DFT results

[r²SCAN] NaInO2 (sodium indate) in R-3m, No. 166, neutral V_Na, 28-atom cell: net spin magnetization integrated over the cell = 1 μB, largest atomic spin magnetic moment = 0.093 μB
[GGA-PBE] ilmenite-type lithium metatantalate, neutral V_Li, 40-atom cell: net spin magnetization integrated over the cell = 0.999 μB, largest atomic spin magnetic moment = 0.062 μB
[GGA-PBE] CdZn3S2Se2 in P3m1, No. 156, neutral V_Cd, 32-atom cell (remark: doubtful: the moment doesn't fit the electron count, so bands are partly filled on this k-mesh): net spin magnetization integrated over the cell = 0.529 μB, largest atomic spin magnetic moment = 0.081 μB
[GGA-PBEsol] LaBiAl2O6 in R32, No. 155, Mg_Bi, 1 in 4 (remark: doubtful): net spin magnetization integrated over the cell = 0.485 μB, largest atomic spin magnetic moment = 0.030 μB